Crystal, System, Theory, Remark, TS energy relative to separated reactants [eV], Surface reaction barrier starting from the adsorbed state [eV]
bare W(110), "reaction [C4H9S]* + AlMe2(OiPr) → Me* + [C4H9S]AlMe(OiPr) (AlMe2(OiPr) = isopropoxodimethylaluminium) at a full inhibitor layer of butanethiol (bound by BuSH → C4H9S* + ½ H2; 6.1 per nm²), less one molecule per cell,, 1.48 nm² cell", optB88-vdW//r²SCAN+rVV10, "not checked against measurements; from a constrained structure, not a true saddle; the reference layer relaxed to a lower form", 0.31, 1.06